Simulation summary

r2SCAN gives ThPt5 (F-43m) a formation energy of -0.83 eV/atom.
r²SCAN+rVV10 gives GeMoAs23Te24Se23 (P1) a maximum local moment m_max of 1.90 μB, a J_s of 0.00 T and an energy gain of the FM state over the most stable alternative spin configuration of -3 meV per magnetic atom.
r²SCAN+U gives LuCoO3 (P6_3cm) (remark: the magnetic order is undecided) a total magnetic moment per atom of 0.00 μB/atom.
r²SCAN+rVV10 gives Y8C3N (R-3m) a surface energy γ of the lowest-energy face in its most stable termination of 0.96 J m-2 and a work function Φ for the most stable facet and termination of 3.82 eV.